compound & space group & functional & modulus of rigidity (G) [GPa] & Young's modulus of elasticity [GPa] & Poisson coefficient & volumetric mass density [g/cm^3] & bulk modulus B [GPa] & A^U \\
\hline
TmPdAs & No. 62 & r²SCAN & 57.4 & 149 & 0.30 & 10.5 & 120 & 0.13 \\
C5H10 & P21/c & r2SCAN+rVV10 & 6.4 & 15.8 & 0.23 & 1.07 & 9.8 & 0.50 \\
La$_2$CoCu$_3$ & No. 25 & r²SCAN & 11.6 & 33.0 & 0.42 & 7.13 & 69.0 & 5.5 \\
Ca3HfSi2O9 & P21/c & r²SCAN & 59.5 & 152 & 0.28 & 4.26 & 115 & 0.18 \\
CeAgP$_4$O$_{12}$ & No. 14 & r2SCAN+U & 29.5 & 74.2 & 0.26 & 3.87 & 49.6 & 0.36 \\
BaYAgS$_3$ & No. 12 & r2SCAN+rVV10 & 31.1 & 80.3 & 0.29 & 4.88 & 63.9 & 0.24 \\
La$_2$CuAl$_3$ & No. 194 & r²SCAN & 38.4 & 98.0 & 0.27 & 5.48 & 72.1 & 0.20 \\
Sr$_6$TeSe$_2$S$_3$ & No. 12 & r2SCAN+rVV10 & 31.4 & 77.3 & 0.23 & 4.21 & 47.8 & 0.64 \\
YNiIr & No. 74 & r²SCAN & 65.1 & 173 & 0.33 & 11.5 & 171 & 0.25 \\
Ti3MoMn2 & P4/mmm & r²SCAN & 36.5 & 97.7 & 0.34 & 6.27 & 101 & 0.63 \\
Ag$_2$BiS$_3$ & No. 2 & r²SCAN & 16.9 & 44.8 & 0.32 & 6.78 & 38.0 & 0.63 \\
Sc5Ge2Bi2 & Cmce & r²SCAN & 44.2 & 110 & 0.25 & 6.38 & 72.4 & 0.26 \\